First-principles data

zinc blende silicon carbide, Ni atom occupying a Si lattice site, charge -1, 3 unpaired electrons, no free-carrier scattering, 1e20 defects/cm³ | PBEsol (partly with r2SCAN force constants) + T-matrix and Boltzmann transport (remark: the same calculation in r2SCAN missed its lab check on dopants that give free carriers; the defect's scattering is probably a little low; leaves out scattering by the defect's spin or reorientation; from a small supercell, whose images affect the defect strongly) | mean phonon-defect scattering rate from the force-constant change alone (2 THz) 0.053 ns⁻¹ | mean phonon-defect scattering rate from the force-constant change alone (3 THz) 0.29 ns⁻¹ | mean phonon-defect scattering rate from the force-constant change alone (4 THz) 1.0 ns⁻¹ | mean phonon-defect scattering rate from the force-constant change alone (6 THz) 10 ns⁻¹ | mean phonon-defect scattering rate from the force-constant change alone (8 THz) 99 ns⁻¹ | mean phonon-defect scattering rate from the force-constant change alone (12 THz) 79 ns⁻¹
C (Fd-3m), Ru on C's site, neutral, 1e20 defects/cm³ | HSE06 (partly with r2SCAN force constants) + T-matrix and Boltzmann transport (remark: the same calculation in r2SCAN missed its lab check; from a small supercell, whose images affect the defect strongly) | mean phonon-defect scattering rate from the force-constant change alone (4 THz) 0.14 ns⁻¹ | mean phonon-defect scattering rate from the force-constant change alone (6 THz) 0.74 ns⁻¹ | mean phonon-defect scattering rate from the force-constant change alone (8 THz) 2.6 ns⁻¹ | mean phonon-defect scattering rate from the force-constant change alone (12 THz) 33 ns⁻¹ | mean phonon-defect scattering rate from the force-constant change alone (16 THz) 160 ns⁻¹ | mean phonon-defect scattering rate from the force-constant change alone (24 THz) 99 ns⁻¹